Calculated properties

A C atom (in CH4GaO; bonded to 3 H and Ga) of the adsorbed product of the step O-GaMe2* + H2O → O-GaMe(OH)* + CH4 (earlier: GaMe3 binds at O-H and loses Me as CH4) on low-cristobalite SiO2 (101) facet terminated by single silanols at 4.9/nm² (θ = 0.61 nm⁻²) was studied in r2SCAN ΔSCF on r2SCAN+rVV10 geometries (remark: not checked against measurements; the product may have lower forms), where its EB(C 1s) − EB(C 1s, C bonded to 3 H and Ga in gas-phase GaMe3) equals 0.43 eV, its initial-state part of the C 1s shift (relative to C bonded to 3 H and Ga in gaseous GaMe3) equals 0.98 eV and its final-state (screening) part of the C 1s shift (relative to C bonded to 3 H and Ga in gaseous GaMe3) equals -0.55 eV.